compound & space group & case & functional & remark & surface formation energy [J/m²] \\
\hline
(100)-oriented CrFe$_2$Rh surface & I4/mmm & film thickness 5.4 Å & PET-OMat-S (machine-learned potential) & - & 2.42 \\
HgPbO3 & R-3 & (11-20) surface, 11.6 Å film & SCAN & doubtful: it includes the strain energy of another functional's geometry & 0.88 \\
(11-20)-oriented YbAl$_2$Si$_2$ surface & P-3m1 & film thickness 16.5 Å & MS-PBEl & doubtful: it includes the strain energy of another functional's geometry & 0.97 \\
(001)-oriented HfRhSi surface & Pnma & film thickness 11.1 Å & r2SCAN+SOC & - & 2.61 \\
(110)-oriented BaYAgSe$_3$ surface & Cmcm & film thickness 4.0 Å & vdW-DF3-opt2 & doubtful: it includes the strain energy of another functional's geometry & 0.79 \\
(110)-oriented ordered Ta$_{0.5}$Nb$_{0.5}$W surface & P4/mmm & film thickness 4.5 Å & DFT-HSE06 & doubtful: it includes the strain energy of another functional's geometry & 3.18 \\
(11-20)-oriented YAuSi surface & P6$_3$mc & film thickness 8.5 Å & PET-OMAD-S (machine-learned potential) & - & 1.46 \\
(001)-oriented scheelite-type neodymium arsenate surface & - & film thickness 8.6 Å & DFT-r2SCAN & - & 0.83 \\
(10-10)-oriented Zr$_3$Rh$_2$AuAl$_3$ surface & P-62m & film thickness 6.3 Å & r2SCAN+SOC & doubtful: it includes the strain energy of another functional's geometry & 2.12 \\
Y2HfGa2 & P4/mbm & (100) surface, 7.3 Å film & DFT-HSE06 & doubtful: it includes the strain energy of another functional's geometry & 1.73 \\
(010)-oriented Ag$_4$Al$_3$ surface & Cm & film thickness 4.4 Å & HISS & doubtful: it includes the strain energy of another functional's geometry & 1.02 \\
(001)-oriented Bi$_2$SSe$_2$ surface & Pnma & film thickness 5.8 Å & MS0 & doubtful: it includes the strain energy of another functional's geometry & 0.29 \\